DFT results

compound & system & functional & remark & electronic energy change from the isolated reactants to the product complex [kJ/mol] \\
\hline
aqueous cleavage of the Si-N bond of the silicon oxynitride cluster model Si(OSiH$_3$)$_2$(NH$_2$)-NHSiH$_3$ by F⁻ with NH$_4$⁺ & 1 M pre-complexed etchant, +3 explicit H2O, associative route & ωB97M-V/SMD//B3LYP-D4 & this method missed its lab check & -101.7 \\
the aqueous cleavage of the Zr-O bond of Zr(OH)3-OZr(OH)3 (a cluster model of ZrO2) by HF2⁻ & 4 further explicit waters, etchant at 1 mol/L, a path on which the metal first binds the new group & ωB97M-V/SMD//B3LYP-D4 & this method missed its lab check; includes the metal's uptake of water; the metal may hold too few waters; forms with a further bridge, which can be much lower, were left out & -210.0 \\
Si(CH$_3$)(OH)$_2$-NHSiH$_3$ + HF$_2$⁻ + NH$_4$⁺ reaction (aqueous, Si-N cleavage, SiCN cluster model) & 1 M pre-complexed etchant, +3 explicit H2O, associative route & ωB97M-V/SMD//B3LYP-D4 & this method missed its lab check & -90.0 \\
Sn–O bond cleavage by HCl in the tin silicate cluster model SnF$_3$-OSi(OH)$_3$ in aqueous solution & 1 M pre-complexed etchant, +3 explicit H2O, new metal-ligand bond forms first & ωB97M-V/SMD//B3LYP-D4 & this method missed its lab check; includes the metal's uptake of water; the metal may hold too few waters; forms with a further bridge, which can be much lower, were left out & -211.9 \\
Si–Si bond cleavage in the SiGe cluster model Si(OH)$_3$-Si(GeH$_3$)$_3$ by F⁻ in aqueous solution & associative pathway, 3 additional explicit waters, etchant concentration 1 mol/L & ωB97M-V/SMD//B3LYP-D4 & this method missed its lab check & -142.2 \\
reaction of Si(OH)F$_2$-OH with water, assisted by H$_3$PO$_4$, that cleaves its Si-O bond in aqueous solution & associative pathway, 3 additional explicit waters, etchant concentration 1 mol/L & ωB97M-V/SMD//B3LYP-D4 & this method missed its lab check & -45.1 \\
neutral Si–O bond hydrolysis in Si(OSiH$_3$)F$_2$–OSiH$_3$ (SiO$_2$ cluster model) in water & neat H₂O, associative path, 6 added explicit H₂O & ωB97M-V/SMD//B3LYP-D4 & this method missed its lab check & -29.4 \\
aqueous oxidation of the Si-Si bond of Si(OH)3-SiH2CH3 (a cluster model of carbon-doped silicon) by peracetic acid & 1 M etchant, +3 explicit H2O, multi-step oxidation & ωB97M-V/SMD//B3LYP-D4 & this method missed its lab check & -622.2 \\
aqueous Ti(OH)$_3$-OTi(OH)$_3$ + HF reaction (Ti–O cleavage, TiO$_2$ cluster model) & no further explicit solvent waters, etchant at 1 M, metal binds the new group first & ωB97M-V/SMD//B3LYP-D4 & this method missed its lab check; includes the metal's uptake of water; the metal may hold too few waters; forms with a further bridge, which can be much lower, were left out & -59.3 \\
the aqueous cleavage of the Si-N bond of Si(OH)3-NHSiF3 (a cluster model of silicon nitride) by water (helped by H3PO4) & 3 further explicit waters, etchant at 1 mol/L, associative path & ωB97M-V/SMD//B3LYP-D4 & this method missed its lab check & -79.9 \\
aqueous-phase scission of the silicon–germanium bond in Si(OH)F$_2$-GeH$_3$ (a molecular model for SiGe) by the OH⁻ ion & associative pathway, 3 additional explicit waters, etchant concentration 1 mol/L & ωB97M-V/SMD//B3LYP-D4 & this method missed its lab check & -223.0 \\
the aqueous cleavage of the Si-N bond of SiCl(OH)2-NHSiH3 (a cluster model of nitride with leftover Cl) by OH⁻ with N(CH3)4⁺ & 3 further explicit waters, etchant at 1 mol/L, its parts already together, associative path & ωB97M-V/SMD//B3LYP-D4 & this method missed its lab check & -130.7 \\
two-HF cleavage of the Si–C bond of Si(OH)F$_2$–CH$_2$SiH$_3$ in aqueous solution, a cluster model of either SiC or SiCO & 1 M pre-complexed etchant, +3 explicit H2O, associative route & ωB97M-V/SMD//B3LYP-D4 & this method missed its lab check & -151.3 \\
breaking of the Zr-O bond in a cluster model of ZrO$_2$, Zr(OH)$_3$-OZr(OH)$_3$, on reaction with F⁻ in the aqueous phase & 1 explicit waters added, 1 mol/L etchant, incoming group attaches to the metal first & ωB97M-V/SMD//B3LYP-D4 & this method missed its lab check; includes the metal's uptake of water; the metal may hold too few waters; with so few waters the separated reactants lie too high, so the etchant seems too reactive; forms with a further bridge, which can be much lower, were left out & -99.2 \\